Calculated properties

fergusonite-type NdTaO4; r²SCAN (on a learned potential's structures, which DFT didn't relax again where its forces were small, with any size correction from that potential's own relaxations) (remark: here with no correction for the supercell's size); 3D percolation barrier for vacancy-mediated O migration: 0.94 eV
Y2FeSbO7 (Imma); r²SCAN (on a learned potential's structures, which DFT didn't relax again where its forces were small, with any size correction from that potential's own relaxations); 3D percolation barrier for vacancy-mediated O migration: 2.25 eV
GdAlO3 perovskite (Pnma); r²SCAN (on a learned potential's structures, which DFT didn't relax again where its forces were small, with any size correction from that potential's own relaxations) (remark: here with no correction for the supercell's size); 3D percolation barrier for vacancy-mediated O migration: 0.62 eV
LaW4O12 (Im-3m), ion: O, by: vacancy, directions: 3; PBEsol (on a learned potential's structures, which DFT didn't relax again where its forces were small, with any size correction from that potential's own relaxations); 3D percolation barrier for vacancy-mediated O migration: 0.90 eV
AlRuO4 (P2_1/c); r²SCAN (on a learned potential's structures, which DFT didn't relax again where its forces were small, with any size correction from that potential's own relaxations); 3D percolation barrier for vacancy-mediated O migration: 1.96 eV
AgTaWO6 (R3); r²SCAN (on a learned potential's structures, which DFT didn't relax again where its forces were small, with any size correction from that potential's own relaxations); 3D percolation barrier for vacancy-mediated O migration: 0.60 eV
Li2HfWO6 (R3); r²SCAN (on a learned potential's structures, which DFT didn't relax again where its forces were small, with any size correction from that potential's own relaxations) (remark: here with no correction for the supercell's size); 3D percolation barrier for vacancy-mediated O migration: 1.19 eV
Ca2Sc2O5 (C2/m); r²SCAN (on a learned potential's structures, which DFT didn't relax again where its forces were small, with any size correction from that potential's own relaxations); 3D percolation barrier for vacancy-mediated O migration: 2.43 eV
PbTi2O6 (C2/m); r²SCAN (on a learned potential's structures, which DFT didn't relax again where its forces were small, with any size correction from that potential's own relaxations); 3D percolation barrier for vacancy-mediated O migration: 1.95 eV
clinoenstatite-type MgGeO3; r²SCAN (on a learned potential's structures, which DFT didn't relax again where its forces were small, with any size correction from that potential's own relaxations) (remark: here with no correction for the supercell's size); 3D percolation barrier for vacancy-mediated O migration: 2.14 eV
Sr2Cu3O5 (Cmmm); r²SCAN+U (on a learned potential's structures, which DFT didn't relax again where its forces were small, with any size correction from that potential's own relaxations) (remark: here with no correction for the supercell's size); 3D percolation barrier for vacancy-mediated O migration: 1.67 eV
orthorhombic HoCrO3; r²SCAN+U (on a learned potential's structures, which DFT didn't relax again where its forces were small, with any size correction from that potential's own relaxations) (remark: here with no correction for the supercell's size); 3D percolation barrier for vacancy-mediated O migration: 1.23 eV
TiSnO4 (Cmmm); r²SCAN (on a learned potential's structures, which DFT didn't relax again where its forces were small, with any size correction from that potential's own relaxations); 3D percolation barrier for vacancy-mediated O migration: 2.06 eV
wolframite InNbO4, ion: O, by: vacancy, directions: 3; r²SCAN (on a learned potential's structures, which DFT didn't relax again where its forces were small, with any size correction from that potential's own relaxations) (remark: here with no correction for the supercell's size); 3D percolation barrier for vacancy-mediated O migration: 1.72 eV
perovskite ScVO3; r²SCAN+U (on a learned potential's structures, which DFT didn't relax again where its forces were small, with any size correction from that potential's own relaxations) (remark: here with no correction for the supercell's size); 3D percolation barrier for vacancy-mediated O migration: 0.48 eV
Y2MnSbO7 (Imma); r²SCAN (on a learned potential's structures, which DFT didn't relax again where its forces were small, with any size correction from that potential's own relaxations); 3D percolation barrier for vacancy-mediated O migration: 1.51 eV
rhombohedral CuFeO2; r²SCAN+U (on a learned potential's structures, which DFT didn't relax again where its forces were small, with any size correction from that potential's own relaxations) (remark: here with no correction for the supercell's size); 3D percolation barrier for vacancy-mediated O migration: 2.36 eV
Sr3Co2O6 (C2/c); r²SCAN+U (on a learned potential's structures, which DFT didn't relax again where its forces were small, with any size correction from that potential's own relaxations) (remark: here with no correction for the supercell's size); 3D percolation barrier for vacancy-mediated O migration: 1.47 eV
FeAlO4 (P2_1/c); r²SCAN (on a learned potential's structures, which DFT didn't relax again where its forces were small, with any size correction from that potential's own relaxations); 3D percolation barrier for vacancy-mediated O migration: 1.67 eV
wolframite-type MgWO4 (P2/c); r²SCAN+U (on a learned potential's structures, which DFT didn't relax again where its forces were small, with any size correction from that potential's own relaxations); 3D percolation barrier for vacancy-mediated O migration: 2.37 eV
CuTi2O5 (C2/c); r²SCAN+U (on a learned potential's structures, which DFT didn't relax again where its forces were small, with any size correction from that potential's own relaxations) (remark: here with no correction for the supercell's size); 3D percolation barrier for vacancy-mediated O migration: 1.41 eV